Calculated properties

compound; space group; case; method; V/N [Å³/atom]
ZnIn3PTe2Se2; P1, No. 1; -; PBEsol; 28.7
MgGeN2; P3m1, No. 156; -3% strain applied along the [0001] axis; AM05; 11.8